{"formula": "aqueous [Si(C6H4O2)2(OH)]⁻", "case": "trigonal bipyramidal, singlet, ligand bound by 4 phenolic O; ligand, in any protonation state: catecholate", "xc": "ωB97M-V/SMD//B3LYP-D4 with no outer waters", "IAO net charge q(Si) [e]": 1.86, "mean intrinsic atomic orbital charge per catecholate ligand [e]": -1.17, "IAO partial charge of the OH ligand [e]": -0.51, "partial charge on the most positive H atom from intrinsic atomic orbital analysis [e]": 0.408}
{"formula": "low-density amorphous InGaZnO4 (4.75 g/cm³)", "case": "O atom (bonded to 1 Ga and 2 Zn at 1.81 to 1.99 Å), quenched sample no. 6, free of defects", "xc": "r2SCAN with semicore states", "remark": "such values missed their lab check; a learned potential made the glass", "¹⁷O quadrupolar coupling constant C_Q [MHz]": 5.40}